| Formula | Symmetry | Case | Theory | Remark | Result |
|---|---|---|---|---|---|
| Ni3P-type Ta3Ge | - | structure optimized with r2SCAN | r2SCAN with spin–orbit coupling | - | average Fermi velocity 1.61 ×10⁵ m/s |
| a-In–Ga–Zn–O with cation ratio In:Ga:Zn = 5:1:3 | - | In atom (bonded to 6 O; 3.20 Å from the defect) at an O vacancy holding one H (charge +1; as H on metal; the missing O was bonded to 2 In, 1 Ga and 1 Zn; nearest metals Ga at 2.0 Å, In at 2.3 Å, In at 2.5 Å, Zn at 2.5 Å and In at 3.4 Å) | r2SCAN | such values missed their lab check, which had only other elements; a learned potential made the glass; the sign means little, as η is near 1 | ¹¹⁵In quadrupole coupling C_Q (eQV_zz/h) -90 MHz; quadrupolar asymmetry 0.91 |
| adsorbed C atom on Mo(111) | - | - | r2SCAN+rVV10//rev-vdW-DF2 | the same calculation in rev-vdW-DF2 missed its lab check | E_form using CH4 gas and H2 gas as references 1.28 eV |
| Re(0001) with 3.8 Cl/nm² on the terrace | - | etch step *ReO3 + *Cl → ReO3Cl(g) (the Re is an adatom, and takes Cl from the terrace), A = 1.05 nm² per surface cell | rev-vdW-DF2//r2SCAN+rVV10 | not checked against measurements | E_rxn to the adsorbed product (lowest-energy configuration found) 0.86 eV |
| gaseous SnH2Cl2 | - | name: dichlorodihydridotin | CCSD(T)//ωB97X-D3(BJ) | not checked against measurements | vertical ionization energy 11.43 eV; adiabatic ionization energy (AIE) 10.77 eV; EA (adiabatic) 1.32 eV; VDE (anion) 3.05 eV |
| bare, unpassivated (0001) surface of the α polymorph of Al2O3 | - | O atom (bonded to Mo, and to Al of the surface) of intact adsorbed MoOCl4, θ = 0.73 nm⁻² | r2SCAN ΔSCF on r2SCAN+rVV10 geometries | not checked against measurements; partly dissociated, with a bond stretched by over 18%; a bond of the surface opens; less sure, as electrons probably drifted into a level that the hole pulls down | O 1s core-electron binding energy shift (ΔCEBE) relative to O bound to Mo in an isolated MoOCl4 molecule -1.75 eV; final-state effect on the O 1s core-electron binding energy shift from O bonded to Mo in gaseous MoOCl4 -1.24 eV |
| rhodium silicide Rh2Si | Pnma, #62 | exchange of a host Si atom with a neighboring Si vacancy, hop length 3.5 Å, hop vector (0.45, -0.5, 0.21) in units of the lattice vectors a, b, c | PBEsol | not checked against measurements | activation barrier for the jump 3.19 eV |
| an O vacancy near the interface of amorphous HfO2 on amorphous InGa3Zn2O8 | - | 5.0 Å into the amorphous InGa3Zn2O8 from interface 2, at a site bonded to 2 Ga + 1 In, Fermi level at the VBM of amorphous InGa3Zn2O8, against O2 molecules | r2SCAN | one site in one model; a nearby site is lower; a lower state of another sort isn't counted; includes a wider rearrangement of the stack; not converged with the cell's size; a lower structure may be missing; not checked against measurements | ΔEf, charge state +2 -0.14 eV |
| splitting of surface-bound SiH2N(C(CH3)(NCH3))(CH3) into surface-bound SiHN(C(CH3)(NCH3))(CH3) and one H adatom on the CoSi2(111) slab terminated by silicon | - | - | harmonic transition-state theory on r2SCAN+rVV10//rev-vdW-DF2 | the same calculation in rev-vdW-DF2 missed its lab check on barriers | log10(kf/s⁻¹) at 200 °C 6.3; log10(kf/s⁻¹) at 300 °C 7.4; log10(kf/s⁻¹) at 400 °C 8.1; log10 kb (s⁻¹ per site, unit coverages) at 300 °C 5.5 |
| Si3Ge:Sb (P-4m2, [Sb] = 2.5×10²⁰ cm⁻³, 0.694% of Si sites) | - | ordered alloy, periodic array of neutral dopants, site beside 2 Si and 2 Ge, at the undoped r2SCAN lattice, site symmetry mm2, no spin-orbit coupling | r2SCAN | not checked against measurements; another form is close in energy, and other methods may prefer it | ratio of free-electron concentration to dopant concentration 1 |
| the reaction MoO(NH2)Cl4* → MoO(NH2)Cl3* + Cl* on Mo/N-terminated β-Mo2N(001) | - | - | harmonic transition-state theory on optB88-vdW//rev-vdW-DF2 | the same calculation in rev-vdW-DF2 missed its lab check on barriers | log10(kf/s⁻¹) at 200 °C 12.1; log10(kf/s⁻¹) at 300 °C 12.2; log10(kf/s⁻¹) at 400 °C 12.3; log10 kb (s⁻¹ per site, unit coverages) at 300 °C -10.2 |
| reaction CH2C* → CHC* + H* on Si-terminated ZrSi2(021) (axes c < a < b) | - | - | r2SCAN+rVV10//rev-vdW-DF2 | not checked against measurements | reaction energy for separately adsorbed reactants and products -0.14 eV |
| gaseous PGMEA | - | name: 1-methoxy-2-propyl acetate | ωB97M-V//ωB97X-D3(BJ) | the ion is at best metastable | weight of C-centered 2p orbitals in the fragmented anion's excess-electron orbital 86 %; weight of H-centered 1s orbitals in the fragmented anion's excess-electron orbital 8 %; root-mean-square (RMS) radius of the attached electron's orbital in the fragmented anion 1.4 angstrom |
| loss of one H atom from adsorbed HCO to the surface, forming CO* and H*, on Al-terminated CuAl2(001) (θ phase) | - | - | rev-vdW-DF2 | this method missed its lab check | activation energy from the adsorbed reactant 1.61 eV |
| BiPdSe | P213 | r2SCAN structure | HSE06 + Boltzmann transport with a constant relaxation time | the same calculation in r2SCAN missed its lab check on Hall coefficients for a constant mean free path; the mean Hall coefficient's sign depends on the scattering that is assumed | ordinary Hall effect (OHE) coefficient at 295 K (weak field, negative for electrons) -6.17 ×10⁻¹⁰ m³/C |
| aminated m-HfO2(001) (3.8 bridging NH2/nm², 3.8 bridging OH/nm²) | - | etch step *Hf + *OH + HBr(g) → *Hf-Br + H2O(g) (HBr turning OH into H2O), A = 1.06 nm² per surface cell | HSE06-D3(BJ)//r2SCAN+rVV10 | not checked against measurements; the surface is metastable, as it has a lower form | adsorption energy E_ads prior to reaction, with negative values for exothermic adsorption -0.38 eV |
| bare C54-TiSi2(001) | - | reacted HBr (split into Br (on Ti) and H (on Si and Ti)), coverage 0.64 per nm² | r2SCAN on r2SCAN+rVV10 geometries | the thin slab distorts; the surface is metastable, as it has a lower form; other products may be lower | work function Φ of the adsorbate/substrate system 4.16 eV |
| layered hexagonal phase of AlN with a lanthanum cation fraction of 8.33%, constrained to stay flat | - | unstressed, disorder represented by a single Al44La4N48 quasirandom cell | r2SCAN | not checked against measurements | cell parameter a 3.369 angstrom; c lattice parameter 4.341 angstrom |
| [010]-axis (102) symmetric tilt GB in rutile-structured SnO2 | - | - | r2SCAN | not checked against measurements | separation energy 2.54 J/m2 |
| Pbcn Hf0.5Zr0.5O2 | - | in-plane cell vectors of the polar phase's (001) plane scaled by -1% biaxial strain, own orientation of lowest energy, one special quasi-random Hf16Zr16O64 cell | r2SCAN+rVV10 | - | cell volume divided by the number of cation sites 36.71 Å³; mean in-plane stress (tensile positive) 1.0 GPa |
| gaseous TaCl4(OH2) | - | name: aquatetrachlorotantalum | ωB97M-V//ωB97X-D3(BJ) | not checked against measurements | EA (adiabatic) 1.75 eV |
| gaseous SiH2(OEt)2⁺ | - | doublet, cation of: diethoxysilane | ωB97X-D3(BJ) | - | lowest Hirshfeld spin population on one ethoxo ligand 0.00; highest Hirshfeld spin population on one ethoxo ligand 0.90 |
| a-GaZnO (Ga:Zn = 1:5) | - | O atom (bonded to 4 Zn; 2.89 Å from the defect) at interstitial H (charge -1; as H on metal; nearest metals Zn at 1.6 Å, Zn at 2.7 Å, Zn at 2.8 Å, Zn at 3.0 Å and Zn at 3.2 Å) | HSE06 on r2SCAN geometries | such values missed their lab check; a learned potential made the glass; usually not the lowest form at this charge; includes a lasting rearrangement of the glass | ¹⁷O NMR quadrupolar coupling parameter C_Q 2.78 MHz |
| CH3Cl(ads) → CH3(ads) + Cl(ads) on NiSi(010) (Ni/Si termination, b < a < c) | - | - | harmonic transition-state theory on rev-vdW-DF2 | this method missed its lab check on barriers | log10(kf/s⁻¹) at 200 °C 6.9; log10(kf/s⁻¹) at 300 °C 8.1; log10(kf/s⁻¹) at 400 °C 9.0; log10 kb (s⁻¹ per site, unit coverages) at 300 °C -9.1; log10 of the reaction probability per incident gas molecule at 300 °C -3.8 |